Sr3Ni4Cu2P6 (Immm), (130) surface, no spin by r²SCAN → surface energy 0.72 J/m²
Mo6Ni7 (R-3m), (10-11) surface by r²SCAN → surface energy 2.84 J/m²
FeCo2Sn3 (Pmma), (100) surface by r²SCAN → surface energy 1.14 J/m²
PbGe7 (P-43m), (331) surface by r²SCAN → surface energy 0.89 J/m²
Ni2Fe3 (P4/mmm, tetragonal), (001)-oriented surface by r²SCAN → surface energy 2.50 J/m²
YAu3(NO2)4(NO3)16 (P-1), (011) surface by r²SCAN+rVV10 (remark: may be polar) → surface energy 0.30 J/m²
Ag2CuMg (I4/mmm, tetragonal), (001)-oriented surface by r²SCAN → surface energy 1.07 J/m²
C14 SrMg2 (P63/mmc), (0001) surface by r²SCAN → surface energy 0.68 J/m²
In15Ir32SiB32 (C2/m, monoclinic), (20-1)-oriented surface by r²SCAN → surface energy 1.69 J/m²
ErPr2Si2 (P4/mbm, tetragonal), (201)-oriented surface by r²SCAN → surface energy 1.18 J/m²
Fe6Ge5 (C2/m, monoclinic), (20-1)-oriented surface by r²SCAN → surface energy 1.24 J/m²
Cu2BeSnS4 (I-4), (101) surface by r²SCAN (remark: may be polar) → surface energy 0.59 J/m²
gamma-titanium monoaluminide, (100)-oriented surface by r²SCAN+rVV10 → surface energy 2.26 J/m²
TaSbO4 (P-1, triclinic), (001)-oriented surface by r²SCAN (remark: perhaps lowered by a distortion) → surface energy 0.62 J/m²
Zr4SiN2 (Cmcm, orthorhombic), (131)-oriented surface by GGA-PBEsol → surface energy 1.98 J/m²
Pd3Mn2 (I4/mmm, tetragonal), (001)-oriented surface by RPBE → surface energy 0.99 J/m²
SnZrSrBaO6 (F-43m, cubic), (100)-oriented surface by r²SCAN → surface energy 1.20 J/m²
ZnMg2SeS2 (Cmc2_1, orthorhombic), (110)-oriented surface by r²SCAN+rVV10 → surface energy 0.61 J/m²
In32P31N (P-43m, cubic), (311)-oriented surface by r²SCAN+rVV10 → surface energy 1.04 J/m²
Mg2BaF6 (P4/mmm, tetragonal), (100)-oriented surface by r²SCAN → surface energy 0.53 J/m²
Al5O3N3 (Pmm2, orthorhombic), (111)-oriented surface by r²SCAN (remark: may be polar) → surface energy 2.45 J/m²
Bi4Mg2Ba3 (C2/m, monoclinic), (20-1)-oriented surface by r²SCAN+rVV10 → surface energy 0.50 J/m²
InTe5 (Cm, monoclinic), (10-1)-oriented surface by r²SCAN+rVV10 (remark: perhaps lowered by a distortion) → surface energy 0.28 J/m²
CuMgLuAs2 (P3m1, trigonal), (10-11)-oriented surface by r²SCAN (remark: may be polar) → surface energy 0.67 J/m²